{"formula": "monoclinic CuAuSeS3", "sg": "P2_1/m, No. 11", "xc": "r²SCAN", "splitting of the top two valence bands [eV]": 0.23}
{"formula": "Sr2Ni3GaGe4", "sg": "P-4m2", "xc": "r²SCAN", "strontium electric field gradient (V_zz) [×10²¹ V/m²]": 2.56, "η_Q(Sr)": 0.83, "Sr quadrupolar coupling magnitude [MHz]": 18.9, "highest NQR transition frequency for Sr [MHz]": 2.96, "gallium electric field gradient (V_zz) [×10²¹ V/m²]": -3.28, "η_Q(Ga)": 0.00}
{"formula": "orthorhombic BiRh3O6", "sg": "Cmmm, No. 65", "xc": "r²SCAN", "elastic stiffness constant C44 [GPa]": 59.6, "elastic stiffness constant C55 [GPa]": 67.3, "elastic stiffness constant C66 [GPa]": 124}
{"formula": "orthorhombic Nb3Fe4B7", "sg": "Cmcm, No. 63", "xc": "r²SCAN", "shear modulus G [GPa]": 194, "E [GPa]": 470, "Poisson's ratio σ": 0.21, "crystallographic density D_x [g cm⁻³]": 7.28, "bulk modulus [GPa]": 273, "universal anisotropy": 0.10}
{"formula": "monoclinic C9H5Cl2NO", "sg": "P2/c, No. 13", "xc": "r2SCAN+rVV10", "N quadrupolar coupling magnitude [MHz]": 4.11, "highest NQR transition frequency for N [MHz]": 3.22}
{"formula": "orthorhombic C2H6AlCl3Se", "sg": "Pbcm, No. 57", "xc": "r2SCAN+rVV10 shifted to the HSE06 gap", "direct-transition absorption onset at α = 1 × 10⁴ cm⁻¹ [eV]": 6.18, "calculated E_onset − E_g [eV]": 0.20, "direct-transition absorption onset at α = 10 × 10⁴ cm⁻¹ [eV]": 6.92, "direct contribution to the absorption coefficient at 589 nm [per μm]": 0.00, "maximum theoretical PV efficiency for a 0.5-micrometer-thick absorber (direct absorption only) [%]": 0.0}
{"formula": "tetragonal La2ScPt4Sn3", "sg": "P-4m2, No. 115", "case": "119Sn Mössbauer spectrum", "xc": "r²SCAN", "mean isomer shift δ with respect to CaSnO3 or SnO2 [mm/s]": 1.52}
{"formula": "C12H9O3PSe", "sg": "R3c", "xc": "r2SCAN+rVV10", "selenium electric field gradient (V_zz) [×10²¹ V/m²]": 50.2, "η_Q(Se)": 0.00}